Calculated properties

Ru2Co3Ni (Pm, No. 6), at p = 1.5 GPa by DFT-PBEsol → net spin moment 0.71 μ_B/atom
Co2Pt2NiAl (C2/m, No. 12) by MS-B86bl (remark: doubtful: the cells may be in different spin or electronic states, so their differences needn't come from the stated change) → net spin moment 0.66 μ_B/atom
U4ReOsAl6 (P-3m1, No. 164) by DFT-r2SCAN → net spin moment 0.91 μ_B/atom
NbMoCo3Al3 (Pmm2, No. 25) by DFT-HSE06 → net spin moment 0.70 μ_B/atom
TiCu2 (Cmcm, No. 63) by DFT-r2SCAN → net spin moment 0.36 μ_B/atom
Cu2NiSnO4 (P2/m), spins up-up-down-down by DFT-PBEsol → net spin moment 0.00 μ_B/atom
MnFe2Pt2Pd5 (P4mm, No. 99) by DFT-r2SCAN → net spin moment 1.24 μ_B/atom
Cu2CoI4 (Fmm2, No. 42), ε_biax = +2.25% in the (001) plane, all other strains zero by DFT-HSE06 → net spin moment 0.00 μ_B/atom
MgCoCl3I (P1, No. 1) by DFT-HSE06 → net spin moment 0.50 μ_B/atom
CoFe7 (Fm-3m, No. 225) by DFT-r2SCAN → net spin moment 2.68 μ_B/atom
MnTiF6 (Fm-3m, No. 225) by DFT-HSE06 → net spin moment 0.62 μ_B/atom
WCo4Ir4 (Cm, No. 8) by DFT-PBEsol → net spin moment 0.20 μ_B/atom
W3VS7Te (P3m1), spins ferromagnetic by DFT-PBEsol → net spin moment 0.06 μ_B/atom
TiFe2CoNi (P4mm), on the lattice of MnFe2CoNi by DFT-r2SCAN → net spin moment 1.60 μ_B/atom
1T-VTe2 (P-3m1), spins alternating (0001) planes by MS-PBEl → net spin moment 0.00 μ_B/atom
UPdAs2 (P4/nmm) by DFT-HSE06 → net spin moment 0.42 μ_B/atom
RuCo2PdNi4 (Pmmm, No. 47) by DFT-r2SCAN → net spin moment 1.09 μ_B/atom
HfMnIr2Co2Ga2 (P-4m2, No. 115) by DFT (LDA) → net spin moment 0.57 μ_B/atom
Zr3VO (Cmcm, No. 63), FM by DFT-HSE06 → net spin moment 0.52 μ_B/atom
MgLa2VO6 (R-3) by WC → net spin moment 0.10 μ_B/atom
cubic Laves phase YCo2 (Fd-3m), +0.8% biaxial strain in the (111) plane by DFT-PBEsol → net spin moment 0.57 μ_B/atom; vs measured: unstrained YCo2 (amorphous): saturation moment per atom 1.07 μB (per Co atom, extrapolated to 0 K)
BaAg2IrF8 (P2/m, No. 10), +4.5% isotropic strain within the (100) plane by SOGGA → net spin moment 0.08 μ_B/atom
hexagonal Laves phase Mn2Co3Ge (P63/mmc), -1.5% biaxial strain in the (11-20) plane by DFT-PBEsol → net spin moment 1.61 μ_B/atom
Heusler MnCo2Si by DFT-HSE06 → net spin moment 1.25 μ_B/atom; vs measured: saturation moment per atom 1.2 μB (L21, polycrystal, bulk sample)
SrBaHfVO6 (F-43m), spins ferromagnetic by WC → net spin moment 0.10 μ_B/atom
Eu3SnZnTe5 (R3m, No. 160) by DFT-HSE06 → net spin moment 2.10 μ_B/atom
VSe2 (P-3m1, No. 164), FM by vdW-DF-C09 (remark: doubtful) → net spin moment 0.19 μ_B/atom
Sr2RhFeSn2 (P-4m2, No. 115) by DFT-PBEsol (remark: not the ground state) → net spin moment 0.36 μ_B/atom
Nd2Co2Al (Immm), at 10 GPa by DFT-r2SCAN → net spin moment 1.26 μ_B/atom
Co4AgCu (Amm2, No. 38) by DFT-PBEsol → net spin moment 1.12 μ_B/atom
Fe11Si (Cmmm, No. 65), at p = 9 GPa by DFT-PBEsol → net spin moment 1.84 μ_B/atom
MnFe4Pt3Pd4 (Pmmm, No. 47) by WC (remark: not the ground state) → net spin moment 1.52 μ_B/atom